Calculated properties

formula & space group & case & functional & remark & result \\
\hline
Co$_2$PtNi$_8$ (001) surface & C2/m, no. 12 & t$_{film}$ = 10.7 Å & vdW-DF-C09 & - & work function 3.95 eV \\
Ti$_2$MnTe$_6$ & - & neutral antisite manganese on the tellurium sublattice (next to 2 Mn and 1 Ti) in a sheet, simulation box of 27 atoms & HLE17 & doubtful: a label or description may not fit the structure that was computed & work function 5.84 eV \\
Zr$_2$PtGe$_2$ (100) surface & P4/mbm, no. 127 & t$_{film}$ = 9.8 Å & HSE06 hybrid DFT & - & calculated energy band gap 0.00 eV \\
TiAl3-type Pd3In & I4/mmm & Sn substituting for In, 1 in 8 & DFT-LDA & doubtful: the average over energy may be far from the value at the Fermi level itself, and can even change the other way & D(E) averaged from about 0.4 eV below to about 0.4 eV above E$_F$ 0.514 states/eV per atom \\
PdSiGe$_2$P$_2$ & P1, no. 1 & - & DFT (PBEsol) & - & cell volume per atom 17.9 Å^3/atom \\
Rb$_2$PuCl$_6$ & P$\bar{3}$m1, no. 164 & - & HSE06 hybrid DFT & doubtful & calculated width of the largest electronic gap close to E$_F$ 2.960 eV \\
Y$_2$IrSi & C2, no. 5 & gold substitutional on iridium, 1 out of 7 & DFT-LDA & - & D(E) averaged from about 0.4 eV below to about 0.4 eV above E$_F$ 0.760 states/eV per atom \\
AgAu2InSb2 & P-4m2 & Pb substituting for Ag, 1 in 4 & GAM & - & D(E) averaged from about 0.4 eV below to about 0.4 eV above E$_F$ 0.373 states/eV per atom \\
Ca2Cu4PtGe3 & C222 & - & BEEF-vdW & - & D(E) averaged from about 0.4 eV below to about 0.4 eV above E$_F$ 0.413 states/eV per atom \\
ZrSi2 & C2/c & Ni substituting for Si (next to 2 Si and 6 Zr), 1 in 20 & HSE06 hybrid DFT & - & D(E) averaged from about 0.4 eV below to about 0.4 eV above E$_F$ 0.214 states/eV per atom \\
In$_2$AlPAs$_2$ & P$\bar{3}$m1, no. 164 & - & r2SCAN+SOC & - & D(E) averaged from about 0.2 eV below to about 0.2 eV above E$_F$ 0.460 states/eV per atom \\
V2SnPtS7Te & Cm & - & DFT (PBEsol) & - & D(E) averaged from about 0.4 eV below to about 0.4 eV above E$_F$ 0.522 states/eV per atom; spin polarization near the Fermi level 4.40 %; largest local magnetic moment (spin contribution) 0.319 μ_B; enthalpy of mixing ΔH$_{mix}$ from the R3m end members Sn$_3$PtS$_7$Te and V$_3$PtS$_7$Te 33.38 meV atom⁻¹ \\